Simulation summary

## Ba2 Cu1 O6 Po1 (Fm-3m)
DFT (r2SCAN) results
Cu-projected spin moment magnitude from a calculation with spin-orbit coupling: 0.75 μ_B
total spin magnetization with SOC: 1.14 μB per formula unit

## Mn1 Na1 Pa1 S4 (Imma)
DFT (r2SCAN) results
Mn-projected spin moment magnitude from a calculation with spin-orbit coupling: 4.31 μ_B

## Ca1 Cl6 K1 U1 (P-31c)
r²SCAN+U results
U-projected spin moment magnitude from a calculation with spin-orbit coupling: 2.61 μ_B
total spin magnetization with SOC: 2.90 μB per formula unit

## Hf3Mn4P4 (Immm)
DFT (r2SCAN) results
Mn-projected spin moment magnitude from a calculation with spin-orbit coupling: 2.51 μ_B

## ScZr2TiBi2 (I4mm)
DFT (r2SCAN) results
Ti-projected spin moment magnitude from a calculation with spin-orbit coupling: 1.42 μ_B

## Bi1 Cu2 Li1 O4 (P4/nmm)
r²SCAN+U results
Cu-projected spin moment magnitude from a calculation with spin-orbit coupling: 0.63 μ_B

## Li2 Pa1 Se4 Y1 (P2/m)
DFT (r2SCAN) results
Pa-projected spin moment magnitude from a calculation with spin-orbit coupling: 1.17 μ_B

## Ra2YbSnO6 (Fm-3m)
DFT (r2SCAN) results
Yb-projected spin moment magnitude from a calculation with spin-orbit coupling: 1.01 μ_B

## Rb2Cu4Cm4S9 (C2/m)
DFT (r2SCAN) results
magnitude of the Cm spin magnetic moment with spin-orbit coupling: 6.45 μ_B

## Ac1 Pu1 S4 Tl2 (P2/m)
r²SCAN+rVV10 results
Pu-projected spin moment magnitude from a calculation with spin-orbit coupling: 4.56 μ_B
total spin magnetization with SOC: 4.84 μB per formula unit

## SrNp2F11 (Ibam)
r²SCAN+U results
Np-projected spin moment magnitude from a calculation with spin-orbit coupling: 2.03 μ_B
total spin magnetization with SOC: 4.70 μB per formula unit

## Cs1 O3 Pt1 (P63/mmc)
DFT (r2SCAN) results
Pt-projected spin moment magnitude from a calculation with spin-orbit coupling: 0.00 μ_B
O-projected spin moment magnitude from a calculation with spin-orbit coupling: 0.03 μ_B

## B1 Fe2 Pt6 (Fm-3m)
DFT (r2SCAN) results
Fe-projected spin moment magnitude from a calculation with spin-orbit coupling: 3.59 μ_B

## Co1 Ir2 Mo1 (Amm2)
DFT (r2SCAN) results
Co-projected spin moment magnitude from a calculation with spin-orbit coupling: 1.65 μ_B

## Fe4 Ir2 Ni1 (C2/c)
DFT (r2SCAN) results
Fe-projected spin moment magnitude from a calculation with spin-orbit coupling: 2.98 μ_B
Ni-projected spin moment magnitude from a calculation with spin-orbit coupling: 0.88 μ_B
Ir-projected spin moment magnitude from a calculation with spin-orbit coupling: 0.14 μ_B

## Fe1 Ni1 Pt1 (C2)
DFT (r2SCAN) results
Fe-projected spin moment magnitude from a calculation with spin-orbit coupling: 3.22 μ_B
Ni-projected spin moment magnitude from a calculation with spin-orbit coupling: 0.75 μ_B
Pt-projected spin moment magnitude from a calculation with spin-orbit coupling: 0.35 μ_B
total spin magnetization with SOC: 4.11 μB per formula unit

## Cr1 Li4 S8 U3 (C2/m)
DFT (r2SCAN) results
Cr-projected spin moment magnitude from a calculation with spin-orbit coupling: 3.53 μ_B
U-projected spin moment magnitude from a calculation with spin-orbit coupling: 2.17 μ_B
total spin magnetization with SOC: 11.66 μB per formula unit

## Fe1 Pt14 Rh1 (Amm2)
DFT (r2SCAN) results
Fe-projected spin moment magnitude from a calculation with spin-orbit coupling: 3.55 μ_B
Rh-projected spin moment magnitude from a calculation with spin-orbit coupling: 0.89 μ_B
total spin magnetization with SOC: 7.67 μB per formula unit

## Fe3 Li4 Mn3 O16 Sb2 (P1)
r²SCAN+U results
Mn-projected spin moment magnitude from a calculation with spin-orbit coupling: 3.31 μ_B
Fe-projected spin moment magnitude from a calculation with spin-orbit coupling: 3.96 μ_B
total spin magnetization with SOC: 3.00 μB per formula unit

## CrSnSbO6 (P42nm)
r²SCAN+U results
Cr-projected spin moment magnitude from a calculation with spin-orbit coupling: 2.45 μ_B

## Cu1 I2 O2 Sr2 (I4/mmm)
r²SCAN+U+rVV10 results
Cu-projected spin moment magnitude from a calculation with spin-orbit coupling: 0.58 μ_B

## PbCu2(TeO3)2Cl2 (P21)
r²SCAN+U results
Cu-projected spin moment magnitude from a calculation with spin-orbit coupling: 0.68 μ_B

## I6 Sb1 Tl1 V1 (P312)
r²SCAN+U+rVV10 results
V-projected spin moment magnitude from a calculation with spin-orbit coupling: 2.68 μ_B

## Al4 Co1 Ir1 Rh2 (R-3m)
DFT (r2SCAN) results
Co-projected spin moment magnitude from a calculation with spin-orbit coupling: 1.12 μ_B

## Ga4 Hf1 Sc3 (Pmma)
DFT (r2SCAN) results
Hf-projected spin moment magnitude from a calculation with spin-orbit coupling: 0.20 μ_B

## Sc3HfIn (P21/m)
DFT (r2SCAN) results
Hf-projected spin moment magnitude from a calculation with spin-orbit coupling: 0.23 μ_B

## Sc2TiSnN (P4/mmm)
DFT (r2SCAN) results
Ti-projected spin moment magnitude from a calculation with spin-orbit coupling: 0.62 μ_B

## Ge1 Ni1 O1 Po1 (P4/nmm)
r²SCAN+rVV10 results
Ni-projected spin moment magnitude from a calculation with spin-orbit coupling: 0.24 μ_B
total spin magnetization with SOC: 0.26 μB per formula unit

## Co2 Fe1 W1 (Fm-3m)
DFT (r2SCAN) results
Fe-projected spin moment magnitude from a calculation with spin-orbit coupling: 3.10 μ_B
Co-projected spin moment magnitude from a calculation with spin-orbit coupling: 1.70 μ_B
total spin magnetization with SOC: 6.31 μB per formula unit

## Cr1 Hf2 Ir1 (Fm-3m)
DFT (r2SCAN) results
Hf-projected spin moment magnitude from a calculation with spin-orbit coupling: 0.16 μ_B
Cr-projected spin moment magnitude from a calculation with spin-orbit coupling: 1.35 μ_B
total spin magnetization with SOC: 0.90 μB per formula unit

## K2BiPuSe4 (P2/m)
r²SCAN+rVV10 results
Pu-projected spin moment magnitude from a calculation with spin-orbit coupling: 4.65 μ_B
total spin magnetization with SOC: 4.85 μB per formula unit

## Ti2FeNiPt2Al2 (P-4m2)
DFT (r2SCAN) results
Fe-projected spin moment magnitude from a calculation with spin-orbit coupling: 2.14 μ_B